PBEsol at r²SCAN's lattice predicts that an aluminum–aluminum defect pair (Al_Si–Al_Si) in hafnon (HfSiO4) (charge 0, C1 symmetry) has a ⟨d(Al–O)⟩ over 3 O neighbors of the defect Al of 1.710 Å and an O-O bond distance at the defect site of 1.473 Å.